DFT results

Formula  Space group  Theory  Result
LaVS3  Pnma  r2SCAN  nearest neighbours (V–S) 2.30 Å; nearest neighbours (La–S) 2.98 Å
Ba2CaSnTe4  P2/m  r²SCAN+rVV10  nearest neighbours (Ca–Te) 3.23 Å; nearest neighbours (Sn–Te) 3.24 Å; nearest neighbours (Ba–Te) 3.46 Å